PBEsol run on Cu2SiS2Te (Imm2), at a pressure of 4 GPa (remark: doubtful) finished: static k value = 12.2
PBEsol run on Rb2NaInF6 (I4/m), biaxial ε∥ = +3.6%, (110) plane finished: static k value = 10.4
r2SCAN run on BaIn2TeSe3 (C2), (100) in-plane biaxial strain of -3%, no out-of-plane cell relaxation finished: static k value = 11.0
PBEsol run on NaScRuH6 (F-43m) finished: static k value = 17.3
r2SCAN run on La4Se3SF4 (Fmm2) finished: static k value = 17.9
PBEsol run on Mg2HgZnS4 (P3m1), at a pressure of 2 GPa (remark: doubtful) finished: static k value = 9.3
GAM run on BaSrSb2O4Cl2 (Amm2) finished: static k value = 14.2
r2SCAN run on La2LuScO6 (P21/c) finished: static k value = 30.0
r²SCAN+D3(BJ)-ATM run on HfO2 (Pmn21) finished: static k value = 20.2 [observed: HfO2 (phase not stated): static permittivity = 25 (gate dielectric)]
r²SCAN+D3(BJ) run on Ca6HfS8 (Fm-3m) finished: static k value = 10.9
PBEsol+U+D3(BJ)-ATM run on Li2HgBr4 (P-42m) finished: static k value = 7.4
PBEsol run on LiTaRuPb (F-43m) finished: static k value = 42.3
r2SCAN run on Ba2BiTaO6 (R-3), -2% biaxial strain in the (10-10) plane finished: static k value = 80.2
r2SCAN run on NaLi2AcP2 (P-3m1), -4.5% biaxial strain in the (0001) plane finished: static k value = 21.9
r2SCAN run on Hf2ZrSe6 (Cm) (remark: doubtful) finished: static k value = 37.1
r2SCAN run on Cd2BeZnS2Se2 (Pm) finished: static k value = 9.1
PBEsol run on Al5P2As3 (I-4m2), at 3 GPa finished: static k value = 10.9
PBEsol run on Ba2Cu2Cd2S5 (C2/m), under uniaxial strain of +1% in the [001] direction (remark: doubtful) finished: static k value = 16.7
PBEsol run on Li2RaPbSe4 (I-42m) (remark: doubtful) finished: static k value = 12.2
r2SCAN run on Rb2CaZnF6 (Fm-3m), keeping the Rb2CaCdF6 lattice finished: static k value = 11.8
r2SCAN run on GaPOS3 (P1), under uniaxial strain of -2.4% in the [001] direction finished: static k value = 7.2
r²SCAN+D3(BJ)-ATM run on Be2PN3 (Cmc2_1), +1.5% [001] uniaxial strain, lateral dimensions fixed finished: static k value = 8.8
PBEsol run on Rb3TeO3F3 (R3), keeping the Cs3TeO3F3 lattice finished: static k value = 10.6
r2SCAN run on Ti2Pt2GeSi (R3m), biaxial ε∥ = -2%, (0001) plane finished: static k value = 21.6
PBEsol run on CsRbNa2Ti2O6 (Amm2), +1.2% uniaxial strain along [100] finished: static k value = 11.6
PBEsol run on SrBi2ZrO6 (R-3) finished: static k value = 40.8
PBEsol run on K2S2O5 (P21/m) finished: static k value = 6.3
r2SCAN run on Al3InSi2O10 (Pnn2), keeping the Al3GaSi2O10 lattice finished: static k value = 11.0
r2SCAN run on Mg3GeSe4 (I-42m) finished: static k value = 9.8
PBEsol run on Be4Se3O (P-43m) finished: static k value = 9.8
PBEsol run on Cs2LiGaCl6 (P-3m1) finished: static k value = 8.0
r2SCAN run on SrCd2H6 (P-31m) finished: static k value = 30.9